First-principles data

## In5 Rh1 Y3 (No. 189)
r²SCAN results
unscreened plasma energy ħω_pl: 3.1 eV
rms Fermi velocity √⟨v_F²⟩: 0.54 ×10⁶ m/s
N(E_F) for both spins: 0.30 per eV per atom
Eliashberg coupling constant λ: 0.20
electron–phonon transport coupling constant λ_tr: 0.22
phonon energy ħω where cumulative λ_tr(ω) reaches λ_tr/2: 13 meV

## CaHfTeO6 (P-31c)
r²SCAN results
Froehlich coupling parameter of the electron polaron: 2.55
polaron binding energy for electrons: 169 meV
electron polaron mass: 1.2 m0
mean longitudinal optical phonon energy: 65 meV